According to HSE06, a Si atom (bonded to 1 F at 1.61 Å, 2 Si at 2.34 to 2.35 Å and 1 Ge at 2.35 Å; bonded to the added F; 0.9 Å into the Si0.75Ge0.25 from the interface) at a Si dangling bond (backed by two Si and one Ge) with added F (charge 0; 0.3 Å into the Si0.75Ge0.25 from the interface) in a stack of SiO2 on Si0.75Ge0.25(110) biaxially strained to the Si lattice constant (remark: one small model of the interface) has a Si IAO charge (ground state) of 0.53 e.
At the HSE06 level, a Si atom (bonded to 3 O at 1.60 to 1.62 Å and 1 Br at 2.20 Å; bonded to the added Br; 3.2 Å into the amorphous SiO2 from the interface) at a Si dangling bond (backed by three O) with added Br (charge 0; 2.9 Å into the amorphous SiO2 from the interface) in a stack of SiO2 on (001)-oriented Si (remark: one small model of the interface) shows a Si IAO charge (ground state) of 1.61 e.
According to HSE06, a Si atom (bonded to 1 O at 1.65 Å, 2 Si at 2.32 to 2.35 Å and 1 Sb at 2.63 Å; bonded to the added Sb; 0.6 Å into the Si0.75Ge0.25 from the Si0.75Ge0.25/SiO2 interface at the channel's lower face) at a Si dangling bond (backed by two Ge and one Si) with Sb in place of the Si (charge 0; 0.2 Å into the Si0.75Ge0.25 from the Si0.75Ge0.25/SiO2 interface at the channel's lower face) in a stack of HfO2/SiO2 on s-Si0.75Ge0.25(001) (pseudomorphic to Si) (remark: one small model of the interface; the alloy is an ordered stand-in) has a Si IAO charge (ground state) of 0.57 e.
According to HSE06, a Si atom (bonded to 3 O at 1.62 to 1.71 Å and 1 Si at 2.36 Å; 1.4 Å from the defect's centre; 1.5 Å into the amorphous SiO2 from the interface) at an O vacancy (charge 0; 2.0 Å into the amorphous SiO2 from the interface) in a stack of monoclinic HfO2(001) film on an amorphous SiO2 substrate (remark: one small model of the interface) has a Si IAO charge (ground state) of 1.33 e.
At the HSE06 level, a Si atom (bonded to 4 O at 1.56 to 1.81 Å; 3.0 Å from the defect's centre; 4.8 Å into the amorphous SiO2 from the interface at the C face (000-1) of 4H-SiC) at an O vacancy (charge +2; 2.5 Å into the amorphous SiO2 from the interface at the C face (000-1) of 4H-SiC) in a stack of 4H-SiC/SiO2 heterostructure formed on the polar faces (remark: one small model of the interface; atoms move off their sites) shows a Si IAO charge (ground state) of 1.83 e.
According to HSE06, a Si atom (bonded to 4 O at 1.61 to 1.63 Å; 3.0 Å from the defect's centre; 1.1 Å into the amorphous SiO2 from the SiO2/HfO2 interface nearest the channel's upper face) at an O vacancy (charge 0; 0.9 Å into the amorphous SiO2 from the SiO2/HfO2 interface nearest the channel's upper face) in a stack of HfO2 on SiO2/Si(001) (remark: one small model of the interface; includes a wider rearrangement of the stack; its carriers may lie in a trap of the stack's own; atoms move off their sites; a lower structure may be missing) has a Si IAO charge (ground state) of 1.79 e.